Task: estimate the GGA-PBEsol result for Sn2Ge5C (Cmm2) (-0.8% biaxial strain in the (100) plane).
Answer: mean density of states in a window of roughly ±0.2 eV centred on E_F 0.143 states/eV per atom, E_strained − E_unstrained 1.126 meV/atom and average in-plane normal stress (+ tensile, − compressive) -1.065 GPa

Task: estimate the SCAN result for La₂RuCu₃ (R-3m, no. 166).
Answer: mean density of states in a window of roughly ±0.2 eV centred on E_F 0.571 states/eV per atom

Task: estimate the GGA-PBEsol result for Tl₂Ga₂AlAs₅ (R3m, no. 160) (on the lattice of Tl2Ga2AlSb5).
Answer: mean density of states in a window of roughly ±0.2 eV centred on E_F 0.092 states/eV per atom

Task: estimate the r2SCAN meta-GGA result for Hf2SiP3 (P-4m2).
Answer: mean density of states in a window of roughly ±0.2 eV centred on E_F 0.250 states/eV per atom, isotropically averaged Drude plasma energy 4.147 eV, ħω_p,ab 4.901 eV, c-axis Drude plasma frequency 1.886 eV, direction-averaged ρλ 20.92 10⁻¹⁶ Ω m² and basal-plane ρλ 15.30 10⁻¹⁶ Ω m²